DFT results

orthorhombic Al2BaSr (space group Cmcm), (110) surface, 13.1 Å film by DFT-LDA => surface energy 0.8 J/m2
MnAl6Si2 (space group P-62m), (10-10) surface, 5.9 Å film by DFT (PBEsol) => surface energy 1.1 J/m2
YTiGe (space group I4/mmm), (100) surface, 8.0 Å film by HSE06 hybrid DFT (remark: doubtful: it includes the strain energy of another functional's geometry) => surface energy 1.7 J/m2
tetragonal FPRaZn (space group P4/nmm), (101) surface, 7.6 Å film by PET-MAD-S 1.6 (machine-learned potential) => surface energy 0.5 J/m2
monoclinic Cd5SSeTe3 (space group Cm), (010) surface, 6.7 Å film by r2SCAN meta-GGA => surface energy 0.3 J/m2
BaN3Cl (space group P21/m), (010) surface, 6.7 Å film by HSE06 hybrid DFT => surface energy 0.3 J/m2
MgGaNO (space group Pca21), (100) surface, 11.2 Å film by HSE06 hybrid DFT => surface energy 1.6 J/m2
Ag8Al (space group I4/mmm), (001) surface, 8.1 Å film by optB88-vdW (remark: doubtful: it includes the strain energy of another functional's geometry) => surface energy 1.2 J/m2
tetragonal CaGaRh2Si (space group P4/nmm), (100) surface, 8.2 Å film by DFT (PBEsol) => surface energy 1.5 J/m2
tetragonal MgNiSi (space group P4/nmm), (100) surface, 3.8 Å film by PET-OMat-S (machine-learned potential) => surface energy 1.1 J/m2
orthorhombic Ag5BaZn2 (space group Immm), (100) surface, 10.4 Å film by r²SCAN+rVV10 (remark: doubtful: it includes the strain energy of another functional's geometry) => surface energy 0.8 J/m2
tetragonal Pd2Sc2Sn (space group P4/mbm), (100) surface, 3.7 Å film by r²SCAN+SOC (remark: doubtful: it includes the strain energy of another functional's geometry) => surface energy 1.4 J/m2
monoclinic MgPb6S7 (space group C2/m), (100) surface, 12.9 Å film by DFT (PBEsol) => surface energy 0.3 J/m2
L12 NbRh3, (311) surface, 7.0 Å film by DFT (PBEsol) => surface energy 3.1 J/m2
BaPt4In6 (space group I-42m), (100) surface, 10.6 Å film by HSE06 hybrid DFT (remark: doubtful: it includes the strain energy of another functional's geometry) => surface energy 1.4 J/m2
orthorhombic CoGeHf (space group Pnma), (100) surface, 12.8 Å film by MACE-MPA-0 (machine-learned potential) => surface energy 2.2 J/m2
tetragonal AgCl7Cs2 (space group I4/mmm), (010) surface, 15.1 Å film by HSE06 hybrid DFT => surface energy 0.1 J/m2
rhombohedral AgAuMgSr (space group R3m), (11-20) surface, 11.7 Å film by PET-OMAD-S (machine-learned potential) => surface energy 0.7 J/m2
VPd3 (space group Pm-3m), (111) surface, 4.4 Å film by r2SCAN meta-GGA => surface energy 1.6 J/m2
orthorhombic Br3ClGeRb2 (space group Immm), (100) surface, 12.9 Å film by DFT (PBEsol) => surface energy 0.2 J/m2
orthorhombic Ag2GeHgSe2Te2 (space group Fmm2), (110) surface, 12.3 Å film by HSE06 hybrid DFT (remark: doubtful: it includes the strain energy of another functional's geometry) => surface energy 0.3 J/m2
tetragonal Er2Mg (space group I4/mmm), (001) surface, 6.6 Å film by DFT (PBEsol) (remark: doubtful) => surface energy 0.4 J/m2
AgCd2GaSe4 (space group I-42m), (100) surface, 9.0 Å film by HISS (remark: doubtful: it includes the strain energy of another functional's geometry) => surface energy 0.6 J/m2
Ruddlesden-Popper Ba2O4Sn (space group I4/mmm), (100) surface, 10.4 Å film by r2SCAN meta-GGA => surface energy 1.0 J/m2
BeZn2SeTe2 (space group P3m1), (11-20) surface, 4.1 Å film by DFT (PBEsol) => surface energy 0.3 J/m2
tetragonal CaLa2Pt2 (space group P4/mbm), (100) surface, 11.9 Å film by r²SCAN+SOC (remark: doubtful: it includes the strain energy of another functional's geometry) => surface energy 1.0 J/m2
orthorhombic NiRh3 (space group Pmmm), (110) surface, 8.6 Å film by DFT (PBEsol) => surface energy 2.4 J/m2
trigonal Al2CuRu3 (space group P-3m1), (11-20) surface, 8.4 Å film by WC (remark: doubtful: it includes the strain energy of another functional's geometry) => surface energy 2.5 J/m2
tetragonal Cu4Pt5 (space group I4/mmm), (100) surface, 8.1 Å film by HSE06 hybrid DFT (remark: doubtful: it includes the strain energy of another functional's geometry) => surface energy 1.7 J/m2
tetragonal Ru3Si2W (space group P4/mmm), (101) surface, 11.0 Å film by DFT (PBEsol) => surface energy 3.1 J/m2
tetragonal NbTiV (space group P4/nmm), (110) surface, 4.5 Å film by SCAN+rVV10 (remark: doubtful: it includes the strain energy of another functional's geometry) => surface energy 2.3 J/m2
tetragonal Rh2W (space group I41/amd), (101) surface, 7.6 Å film by rev-vdW-DF2 (remark: doubtful: it includes the strain energy of another functional's geometry) => surface energy 3.4 J/m2